Calculated properties

transition-state theory on rev-vdW-DF2//r2SCAN+rVV10 run on amorphous SiO2 with 4.1 OH per nm², reaction [C2H3O2]* + Ta(NMe2)5 → NMe2* + [C2H3O2]Ta(NMe2)4 (Ta(NMe2)5 = pentakis(dimethylamido)tantalum) at a full inhibitor layer of acetic acid (bound by AcOH + OH* → C2H3O2* + H2O; 3.4 per nm²), less one molecule per cell,, 1.45 nm² cell, gas at 10 Pa (remark: not checked against measurements; an unconfirmed saddle; one patch of a glass that a learned potential made; the slab has a lower form; with estimated vibrations) finished: log10 of the first-order rate constant for reaction of the adsorbed species, in s⁻¹, at 250 °C = -1.2